Li at an interstitial site in C40 molybdenum disilicide (using elemental reference phases for the atomic chemical potentials) was studied in rev-vdW-DF2 with HSE06 band edges (remark: an unsure finite-size correction; a lower state may be missing; not checked against measurements), where its formation energy with the Fermi level at midgap equals 4.32 eV and its defect charge state q (EF at midgap) equals 1 e.
Ru on Ga's site in zinc-blende GaSb in F-43m (with the pure elements as reservoirs) was studied in DFT-HSE06 (remark: an unsure finite-size correction; a hybrid suits this metal reservoir poorly; not checked against measurements), where its formation energy with the Fermi level at midgap equals 1.89 eV, its defect charge state q (EF at midgap) equals 0.00 e, its charge-state +1 formation energy (EF at the VB maximum) equals 1.72 eV and its charge-state 0 formation energy (EF at the VB maximum) equals 1.89 eV.
Interstitial Ni in zinc-blende GaP in F-43m (with the pure elements as reservoirs) was studied in rev-vdW-DF2 with HSE06 band edges (remark: a lower state may be missing; not checked against measurements), where its formation energy with the Fermi level at midgap equals 1.33 eV and its defect charge state q (EF at midgap) equals 0.00 e.
Substitutional Br in germanium (using elemental reference phases for the atomic chemical potentials) was studied in r2SCAN with HSE06 band edges (remark: an unsure finite-size correction; not checked against measurements), where its formation energy with the Fermi level at midgap equals 2.79 eV and its defect charge state q (EF at midgap) equals 1 e.
A S-on-O substitution in indium gallium zinc oxide in No. 160 (Wyckoff 3a site with 1 Ga + 3 Zn neighbours, mean distance 1.98 Å, chemical potentials set to the elemental phases) was studied in r2SCAN with HSE06 band edges (remark: not checked against measurements), where its formation energy with the Fermi level at midgap equals 2.64 eV and its defect charge state q (EF at midgap) equals 0.00 e.
Within rev-vdW-DF2 with HSE06 band edges, a Zr-on-W substitution in 2H-tungsten disulfide in No. 194 (using elemental reference phases for the atomic chemical potentials) (remark: not checked against measurements) is found to have a formation energy with the Fermi level at midgap of -1.36 eV and a defect charge state q (EF at midgap) of -2 e.
Si on In's site in In3AlAs4 in P-43m (an ordered alloy, with the pure elements as reservoirs) was studied in rev-vdW-DF2 with HSE06 band edges (remark: not checked against measurements), where its formation energy with the Fermi level at midgap equals 0.29 eV and its defect charge state q (EF at midgap) equals 1 e.
Within rev-vdW-DF2 with HSE06 band edges, a Zn-on-Zr substitution in t-zirconia (using elemental reference phases for the atomic chemical potentials) (remark: not checked against measurements) is found to have a formation energy with the Fermi level at midgap of 6.83 eV and a defect charge state q (EF at midgap) of -2 e.
A Pt-on-Si substitution in 3C-silicon carbide (using elemental reference phases for the atomic chemical potentials) was studied in r2SCAN with HSE06 band edges (remark: not checked against measurements), where its formation energy with the Fermi level at midgap equals 4.96 eV and its defect charge state q (EF at midgap) equals 1 e.
Within r2SCAN+rVV10 with HSE06 band edges, Mn at an interstitial site in 2H-tungsten diselenide (using elemental reference phases for the atomic chemical potentials) (remark: a lower state may be missing; not checked against measurements) is found to have a formation energy with the Fermi level at midgap of 1.75 eV and a defect charge state q (EF at midgap) of 2 e.
Within DFT-HSE06, a C-on-S substitution in wurtzite cadmium sulfide (using elemental reference phases for the atomic chemical potentials) (remark: not checked against measurements) is found to have a formation energy with the Fermi level at midgap of 6.78 eV, a defect charge state q (EF at midgap) of 0.00 e, a charge-state +3 formation energy (EF at the VB maximum) of 4.57 eV, a charge-state +2 formation energy (EF at the VB maximum) of 5.01 eV, a charge-state 0 formation energy (EF at the VB maximum) of 6.78 eV and a charge-state -1 formation energy (EF at the VB maximum) of 7.96 eV.
A Cu-on-B substitution in cubic boron arsenide in No. 216 (using elemental reference phases for the atomic chemical potentials) was studied in r2SCAN with HSE06 band edges + a polaron self-interaction correction (remark: not checked against measurements), where its formation energy with the Fermi level at midgap equals 2.12 eV and its defect charge state q (EF at midgap) equals -1 e.
Within DFT-HSE06, Sn on Si's site in FeSi-type RuSi in P213 (with the pure elements as reservoirs) (remark: an unsure finite-size correction; not checked against measurements) is found to have a formation energy with the Fermi level at midgap of 2.07 eV, a defect charge state q (EF at midgap) of 0.00 e, a charge-state 0 formation energy (EF at the VB maximum) of 2.07 eV and a charge-state -1 formation energy (EF at the VB maximum) of 2.56 eV.
Within DFT-HSE06, an Al-on-Dy substitution in cubic dysprosium oxide (Wyckoff 8a site with 6 O neighbours, mean distance 2.28 Å, chemical potentials set to the elemental phases) (remark: the guest's 4f shell is frozen; not checked against measurements) is found to have a formation energy with the Fermi level at midgap of 2.62 eV, a defect charge state q (EF at midgap) of 0.00 e, a charge-state +4 formation energy (EF at the VB maximum) of 0.65 eV, a charge-state +3 formation energy (EF at the VB maximum) of 0.85 eV, a charge-state +2 formation energy (EF at the VB maximum) of 1.13 eV and a charge-state 0 formation energy (EF at the VB maximum) of 2.62 eV.
Within rev-vdW-DF2 with HSE06 band edges, a Ga-on-Zr substitution in PZT 50/50 in No. 160 (using elemental reference phases for the atomic chemical potentials) (remark: not checked against measurements) is found to have a formation energy with the Fermi level at midgap of 4.98 eV and a defect charge state q (EF at midgap) of -1 e.
Within rev-vdW-DF2 with HSE06 band edges, La on Hf's site in 1T-HfS2 in P-3m1 (with the pure elements as reservoirs) (remark: not checked against measurements) is found to have a formation energy with the Fermi level at midgap of 0.37 eV and a defect charge state q (EF at midgap) of -1 e.